Calculated properties

[PBEsol on HSE06 geometries] HfO2 [Pca21], Y on Hf's site next to Zr on Hf's site, charge 0, spin 1/2, about C1 symmetry, nucleus: Y with 7 O at 2.15 to 2.43 Å, part of the defect, 4.67 Å from the atom with the most spin (remark: the electron may be partly the host's own): integrated spin magnetization in the atom's Voronoi volume = 0.004 electrons
[PBEsol on HSE06 geometries] 4H-silicon carbide, beryllium–titanium defect pair (Be_Si–Ti_Si), 4H polytype, charge 0, spin 1, on the hexagonal site of Si and the quasi-cubic site of Si, about Cs symmetry, nucleus: Si with 4 C at 1.87 to 1.90 Å, 1.87 Å from the atom with the most spin, mean of 2 alike: integrated spin magnetization in the atom's Voronoi volume = 0.013 electrons